1. MoTe2(001) (P21/m) on Ba2ZnN2(101) (I4/mmm): r2SCAN+rVV10 minimum interfacial distance 3.55 angstrom, interfacial dipole shift 3.04 eV
2. Al(111) (Fm-3m) on top of InGaZnO4(11-20) (R3m): r2SCAN+rVV10 with HSE06 band edges (remark: this method failed a lab check: a barrier's change between two metals on one substrate) Schottky barrier Φ_n -0.145 eV, Schottky barrier Φ_p 3.13 eV
3. interface of Si with Ge on Si0.59Ge0.41(001): HSE06 + spin-orbit coupling band offset CBM(Ge) − CBM(Si) 0.647 eV, band offset VBM(Si) − VBM(Ge) -0.836 eV, calculated band gap of Si 0.854 eV, calculated band gap of Ge 0.664 eV; vs measured: the interface of Si with Ge: conduction band offset = 0.222 eV (in size, 298 K, n-Ge on p-Si heterojunction, capacitance-voltage), valence band offset = 0.21 eV (in size, capacitance-voltage)
4. CuAlS2(110) (I-42d) on ZrO2(110) (Fm-3m): r2SCAN+rVV10 separation work 1.78 J/m², minimum interfacial distance 1.81 angstrom, interfacial dipole shift 3.16 eV
5. MgF2(100) (P42/mnm) on In2Ge2O7(110) (C2/m): r2SCAN+rVV10 separation work 0.952 J/m², minimum interfacial distance 2.01 angstrom, interfacial dipole shift -0.0679 eV
6. TaSe2/single-layer SnS junction: r2SCAN+rVV10 with HSE06 band edges (remark: this method failed a lab check: a barrier's change between two contacts, against spectra) Schottky barrier Φ_n 1.88 eV, Schottky barrier Φ_p 0.259 eV
7. VIr3(100) (Pm-3m) on Cu(100) (Fm-3m): r2SCAN+rVV10 separation work 4.19 J/m², minimum interfacial distance 2.39 angstrom, contact potential difference Φ(VIr3) − Φ(Cu) 0.727 eV
8. monolayer WSSe stacked on monolayer WSe2: r2SCAN+rVV10 with HSE06 band edges band offset CBM(WSSe) − CBM(WSe2) 0.194 eV
9. Tl7Ca2Cd12Te9F17 (P-4m2): r2SCAN+rVV10 net magnetization 0.00 μB/atom
10. Fm-3m VN(100) on I-42d AgInTe2(001): r2SCAN+rVV10 with HSE06 band edges (remark: this method failed a lab check: a barrier's change between two metals on one substrate) Schottky barrier Φ_n 0.731 eV, Schottky barrier Φ_p 0.0653 eV
11. Ti6SnO (P63/m): r2SCAN (remark: the magnetic order is undecided) largest atomic magnetic moment 0.68 Bohr magnetons, μ_0M_s 0.06 T, abs((N_↑ − N_↓)/(N_↑ + N_↓)) at E_F 21 %, lowest energy among non-FM spin configurations, referenced to FM -6.7 meV per magnetic atom
12. Cmcm SrSn(111) on R-3 BaSnF6(11-20): r2SCAN+rVV10 minimum interfacial distance 2.43 angstrom, interfacial dipole shift -0.114 eV
13. Ba2ZrO4(001) (I4/mmm) on SrS(100) (Fm-3m): r2SCAN+rVV10 separation work 1.24 J/m², minimum interfacial distance 2.61 angstrom, interfacial dipole shift -1.63 eV
14. Pnma TaVO5(100) on P63/mmc MoSe2(0001): r2SCAN+rVV10 with HSE06 band edges band offset VBM(TaVO5) − VBM(MoSe2) -3.19 eV, band offset CBM(TaVO5) − CBM(MoSe2) -1.09 eV
15. Fm-3m NaCl(100) on R-3m LiCoO2(10-14): r2SCAN+rVV10 separation work 0.389 J/m², minimum interfacial distance 2.52 angstrom, interfacial dipole shift -0.918 eV
16. HfO2(110) (Fm-3m) on a CaO(100) (Fm-3m) substrate: r2SCAN+rVV10 with HSE06 band edges band offset VBM(HfO2) − VBM(CaO) 0.0384 eV, band offset CBM(HfO2) − CBM(CaO) 0.159 eV
17. Mg(0001) (P63/mmc) on Dy(0001) (P63/mmc): r2SCAN+rVV10 separation work 1.86 J/m², minimum interfacial distance 3.17 angstrom, contact potential difference Φ(Mg) − Φ(Dy) 0.531 eV
18. I41/amd TiO2(101) on P-31m BaSb2O6(10-11): r2SCAN+rVV10 separation work 1.72 J/m², minimum interfacial distance 1.93 angstrom, interfacial dipole shift 0.802 eV
19. SnO2(110) (P42/mnm) on AgCd2GaS4(100) (Pmn21): r2SCAN+rVV10 separation work 1.08 J/m², minimum interfacial distance 1.92 angstrom, interfacial dipole shift 0.233 eV
20. YNi2(100) (Fd-3m) on C(100) (Fd-3m), fit 2: r2SCAN+rVV10 minimum interfacial distance 2.07 angstrom, interfacial dipole shift -2.45 eV
21. YZr4N2 (R-3m): r2SCAN volume 17.9 Å3/atom
22. Ga2O3(0001) (R-3c) on a ZnPdF6(0001) (R-3) substrate, fit 2: r2SCAN+rVV10 with HSE06 band edges band offset VBM(Ga2O3) − VBM(ZnPdF6) 2.04 eV, band offset CBM(Ga2O3) − CBM(ZnPdF6) 2.77 eV
23. CaF2(110) (Fm-3m) on AgCl(100) (Fm-3m), fit 4: r2SCAN+rVV10 separation work 0.432 J/m², minimum interfacial distance 2.59 angstrom, interfacial dipole shift -0.758 eV
24. Al13Ta3O21 (P-3): r2SCAN D_calc 6.02 g/cm3, energy relative to competing phases 62 meV atom⁻¹, atomisation energy per atom 6.54 eV atom⁻¹, DOS at the Fermi level 0.05 per eV per atom
25. P4/mmm Sr2Nb5O9(001) on Amm2 KNbO3(100): r2SCAN+rVV10 with HSE06 band edges (remark: this method failed a lab check: a barrier's change between two metals on one substrate) Schottky barrier Φ_n -0.00825 eV, Schottky barrier Φ_p 3.30 eV
26. Bi2O3(10-1) (P21/c) on SrTiO3(100) (Pm-3m): r2SCAN+rVV10 separation work 1.11 J/m², minimum interfacial distance 1.86 angstrom, interfacial dipole shift -1.07 eV
27. ThTa3Ni2 (P6/mmm): r2SCAN in-plane strain for the best match to the GaN(0001) substrate without symmetry breaking 5.6 %, minimum coincidence cell area A_min on GaN(0001) for misfit up to 2% 132 Å², ε_misfit for the best simple lattice match to GaN(0001) without symmetry breaking 5.6 %, epitaxial strain on GaN(0001) (best simple match) 5.6 %
28. KI(110) (Fm-3m) on a RhF3(10-14) (R-3c) substrate: r2SCAN+rVV10 with HSE06 band edges band offset VBM(KI) − VBM(RhF3) 0.756 eV, band offset CBM(KI) − CBM(RhF3) 2.26 eV
29. CrO2(100) (P42/mnm) on Y3Ge5(001) (Fdd2): r2SCAN+rVV10 separation work 2.67 J/m², minimum interfacial distance 1.82 angstrom, contact potential difference Φ(CrO2) − Φ(Y3Ge5) 2.07 eV
30. Pd5B2(100) (C2/c) on top of TiO2(100) (P42/mnm): r2SCAN+rVV10 with HSE06 band edges (remark: this method failed a lab check: a barrier's change between two metals on one substrate) Schottky barrier Φ_n 0.462 eV, Schottky barrier Φ_p 2.91 eV
31. Rb2Se(110) (Fm-3m) on a CuGaS2(101) (I-42d) substrate: r2SCAN+rVV10 with HSE06 band edges band offset VBM(Rb2Se) − VBM(CuGaS2) -0.408 eV, band offset CBM(Rb2Se) − CBM(CuGaS2) 0.0393 eV
32. Fm-3m BaO(100) on Immm CsO(011): r2SCAN+rVV10 with HSE06 band edges band offset VBM(BaO) − VBM(CsO) -0.981 eV, band offset CBM(BaO) − CBM(CsO) -0.982 eV